DFT results

[rev-vdW-DF2] formation of SiHI₂* and H* from SiH₂I₂* on the Co/Si-terminated CoSi(100) slab with PF₃ preadsorbed at a surface density of 4.3 nm⁻², slab area 1.17 × 10⁻¹⁴ cm² per cell (remark: not checked against measurements): reaction energy with each species adsorbed separately = -0.04 eV
[r²SCAN+rVV10//rev-vdW-DF2] solid Sr(C5Me5)2(thf)2, molecular solid crystallizing in C2/c, primitive cell containing 4 formula units (remark: the same calculation in rev-vdW-DF2 missed its lab check on differences between like compounds): ΔH_subl at T = 298 K = 184.2 kJ/mol
[r²SCAN+rVV10] monoclinic HfO₂(1̄11) ALD starting surface with 2.3 terminal hydroxyls and 2.3 bridging hydroxyls (OH) per nm², reaction O-H* + Sb(OEt)3 → O-Sb(OEt)2* + EtOH (first ligand exchange), slab model with a 1.31 nm² lateral cell (remark: this method missed its lab check on barriers; other bonds change too; the path ends above the lowest product, and the step's own rise may be far lower; the saddle may be that of another motion): overall activation energy, largest rise from any state to a later one, with desorption included = 1.36 eV
[PBE0-D3(BJ)//ωB97X-D3(BJ)] protolysis reaction PtF₆(g) + HN(CH₃)₂(g) → Pt(N(CH₃)₂)F₅(g) + HF(g) (remark: the same calculation in ωB97M-V missed its lab check on transition metals' reaction enthalpies; spin-contaminated; a species has a lower, rearranged form; strong spin-orbit coupling is left out): ΔH_rxn at 298 K = -307.2 kJ/mol
[r²SCAN] amorphous In-Ga-O with In:Ga = 1:5, O atom (bonded to 3 Ga; 3.76 Å from the defect) at an O vacancy (charge 0; the missing O was bonded to 4 Ga; nearest metals Ga at 1.9 Å, Ga at 1.9 Å, Ga at 2.4 Å, Ga at 2.8 Å and Ga at 3.1 Å) (remark: not checked against measurements; a learned potential made the glass; includes a lasting rearrangement of the glass; with the core hole its sign may differ): initial-state ΔBE(O 1s) vs. the O mean in the defect-free film = -0.18 eV, initial-state O 1s core-level shift (CLS) from the same atom's binding energy in the pristine structure = -0.05 eV
[LAK on r²SCAN geometries] bulk InP (F-43m) in which 1.56% of the indium sites are occupied by calcium (impurity density 3.1×10²⁰ cm⁻³), periodic dopant array, charge state q = 0, cell fixed to the undoped r2SCAN+rVV10 lattice, no SOC (remark: not checked against measurements): number of free holes contributed by each dopant atom = 1
[rev-vdW-DF2//r²SCAN+rVV10] ZrO₂(1̄11) (monoclinic), fluorinated, 18.0 F per nm², etch step *ZrF4 + HCl(g) → *ZrF4-Cl + H (on 1 O), where Cl is shared with Zr (HCl splitting its H-Cl bond), one Zr whose initial neighbour distances are O 1.97, O 1.99, O 2.24, F 2.02, F 2.07, F 2.16, F 2.36 Å, in a 1.33 nm² cell (remark: not checked against measurements; a lower path may exist; the saddle may be that of another motion; the surface is metastable, as it has a lower form): Ea (from the adsorbed state) = 1.55 eV, E(TS) − E(separated reactants) = 1.22 eV, largest energy rise from any state to a later one on the reaction profile (overall barrier) = 1.55 eV
[HSE06 (partly with r²SCAN force constants) + T-matrix and Boltzmann transport] indium gallium zinc oxide (ZnInGaO₄) (#160), substitutional vanadium impurity at the In site, ordered model, q = +2, n_def = 1×10²⁰ cm⁻³, without phonon-carrier scattering (remark: the same calculation in r2SCAN missed its lab check on dopants that give free carriers; the defect's scattering is probably a little low; the change in the bonds probably reaches beyond the atoms calculated; the real, disordered material conducts heat much less well): κL ∥ c at 300 K = 13.8 W/(m·K)
[r²SCAN+rVV10] otherwise clean (2×1)-Si(001) with a lone P atom right below the active site, reaction SiH2Cl* → SiH2* + Cl* (decomposition of an adsorbed fragment; the group's Cl moves to a surface Si atom that is three or more bonds from its site, and its Si atom bonds to a surface Si atom that is two bonds from its site) at the two atoms of one dimer (Si-SiH2Cl and Si-Cl), slab model with a 2.36 nm² lateral cell (remark: the reference surface relaxed to a lower form): lower bound on ν_imag at the transition state = 91 cm^-1
[r²SCAN] cobalt disilicide (CoSi₂) (#225), vacancy-assisted Pd migration, initial configuration Pd on Si site plus V(Si), ground-state pair has Pd shifted to the Co site (remark: a structure wasn't relaxed in its final electronic state): Bader charge of Pd in the lowest-energy configuration = -0.78 e, local magnetic moment on Pd in the most stable configuration = 0 Bohr magnetons, defect relaxation volume in the ground state = -5.3 Å^3, minimum Pd-Si distance in the ground state = 2.41 angstrom, minimum Pd-Co distance in the ground state = 2.57 angstrom
[r²SCAN with semicore states] amorphous phase of In-Ga-Zn-O with 2:1:2 cation stoichiometry, O atom (bonded to 2 In and 2 Zn at 2.03 to 2.22 Å), pristine structure from quench run 5 (remark: such values missed their lab check; a learned potential made the glass; the sign means little, as η is near 1): nuclear quadrupole coupling constant C_Q of ¹⁷O = 2.48 MHz
[LAK on r²SCAN geometries] amorphous In-Zn-O with In:Zn = 1:3, O atom (bonded to 1 In and 2 Zn; 2.71 Å from the defect) at an O vacancy (charge +2; the missing O was bonded to 2 In and 2 Zn; nearest metals In at 2.4 Å, In at 2.5 Å, Zn at 2.5 Å, Zn at 2.9 Å and Zn at 2.9 Å) (remark: such values missed their lab check; a learned potential made the glass): nuclear quadrupole coupling constant C_Q of ¹⁷O = 4.68 MHz